Computed values

Formula & Space group & Case & Theory & Remark & Result \\
\hline
orthorhombic Sr$_2$MnNi$_3$Ge$_4$ & C222 & iron on the nickel site (FeNi) (5-fold site), 1 in every 9 substituted & r2SCAN meta-GGA & - & DOS near E$_F$ (about ±0.4 eV) 0.563 states/eV per atom; spin polarisation near the Fermi level 0.17 %; M$_{tot}$ per cell 12.71 μB; maximum spin magnetic moment on a single atom 3.760 μB \\
Al8 Cu2 Mo1 W1 & P312 & neutral Mo$_{Cu}$ (next to 9 Al and 3 W), 36-atom simulation cell & DFT (PBEsol) & - & DOS near E$_F$ (about ±0.4 eV) 0.477 states/eV per atom \\
Ba5Ag & P4/mmm & (101) surface, 8.1 Å film & PBEsol+D3(BJ) & - & E$_{vac}$ − E$_F$ 2.37 eV \\
Mg3TiRh4 & R-3m & (10-10) surface, 6.3 Å film & r2SCAN meta-GGA & - & average distance from each atom to its closest neighbor 2.537 Å; separation of the film's two opposite outermost atomic planes 5.506 Å; minimum interatomic distance 2.308 Å \\
rhombohedral InB$_4$N$_4$P & R3m & neutral nitrogen-on-phosphorus antisite (NP), 40-atom supercell, referenced to the pure elements & r2SCAN+rVV10 & doubtful: it includes the strain energy of another functional's geometry & formation energy E$_f$ -1.62 eV \\
Ca3CrN3 & Cmcm & (001) surface, 10.0 Å film & DFT-LDA & - & net magnetization 0.14 Bohr magnetons per atom \\
hexagonal Al$_3$As$_2$Sb & P6$_3$mc & (10$\bar{1}$0)-oriented surface, 10.7 Å thick film & DFT-LDA & - & ionization potential (IP) 4.89 eV \\
monoclinic GaAl$_7$N$_4$P$_4$ & Cm & neutral nitrogen vacancy (VN) (site 1 of 4), 48-atom supercell, referenced to the pure elements & PET-OMat-S (machine-learned potential) & - & formation energy E$_f$ 3.60 eV \\
rhombohedral NaScS$_2$ & R$\bar{3}$m & (11$\bar{2}$0)-oriented surface, 7.4 Å thick film & DFT (PBEsol) & - & E$_{vac}$ − E$_{CBM}$ 3.18 eV \\
Sc2SbAsO8 & P-1 & - & HSE06 hybrid DFT & - & median optical transition energy 10.35 eV \\
Ti$_3$Pd$_3$Ge$_2$Si & - & (10$\bar{1}$0) surface slab, around 11 Å in thickness, indices relative to the ordered structure's axes, outermost Ge exchanged for Sn & DFT (PBEsol) & - & net magnetization 0.13 Bohr magnetons per atom \\
HfPtPd2 & I4/mmm & (100) surface, 5.9 Å film & r2SCAN meta-GGA & - & DOS near E$_F$ (about ±0.2 eV) 0.479 states/eV per atom \\
tetragonal LaYSbO$_2$ & I4mm & neutral boron at an interstitial site (B$_{\mathrm{i}}$), 25-atom supercell, referenced to the pure elements & DFT (PBEsol) & - & formation energy E$_f$ 1.70 eV \\
C38-type MnAlGe & - & - & PBEsol+DMFT & - & largest local d moment surviving at long times in the paramagnet 2.118 μB; largest instantaneous d-shell magnetic moment 2.689 μB \\
Hf2TaS4Se2 & C2/m & sheet, 1 layer & r2SCAN+D3(BJ) & - & E$_{vac}$ − E$_F$ 5.20 eV \\
monoclinic MgZnS$_2$ & Cm & - & DFT (PBEsol) & - & hole effective mass (harmonic mean over directions) 0.505 m0; Hill shear modulus 24.20 GPa; polycrystalline Young's modulus (Hill) 64.87 GPa; Poisson's ratio ν$_H$ in the Hill approximation 0.340; polycrystalline longitudinal sound velocity 5.710 km/s; speed of sound (shear waves, polycrystal) 2.810 km/s \\
tetragonal LaGa$_6$Al & P4/mmm & - & HISS & - & DOS near E$_F$ (about ±0.4 eV) 0.267 states/eV per atom \\
trigonal Mn$_2$SnF$_6$ & P$\bar{3}$1m & (11$\bar{2}$0)-oriented surface, 8.3 Å thick film & DFT (PBEsol) & - & E$_{surf}$ 0.30 J/m² \\
Sc3AlSe4Te2 & C2 & - & r2SCAN meta-GGA & doubtful & average electron effective mass 0.58 m0 \\
trigonal Ti$_2$Sn$_3$S$_6$Se$_4$ & P3m1 & neutral sulfur vacancy (VS) (site 2 of 6), supercell of 45 atoms & HSE06+D3(BJ) & - & calculated maximum gap around the Fermi energy 0.254 eV; calculated energy of the lowest unoccupied state relative to the highest occupied state 0.000 eV; maximum spin magnetic moment on a single atom 0.599 μB \\
Ga$_2$TeS & - & zinc on the gallium site (ZnGa) (next to 1 Ga, 1 S and 2 Te) in a sheet, 1 in every 16 substituted & r2SCAN+D4 & doubtful & ionization potential (IP) 5.58 eV \\
monoclinic Ag$_2$Pd$_3$Sn & C2/m & (010)-oriented surface, 4.2 Å thick film & DFT (PBEsol) & - & E$_{surf}$ 1.36 J/m² \\
monoclinic Ni$_2$CuTe$_4$S$_2$ & Cm & - & r2SCAN+D3(BJ) & - & DOS near E$_F$ (about ±0.4 eV) 0.537 states/eV per atom \\
Ag2SeO3 & P21/c & Sb substituting for Se, 1 in 8 & HSE06 hybrid DFT & doubtful: two programs disagree under PBEsol & energy of substitution 0.49 eV \\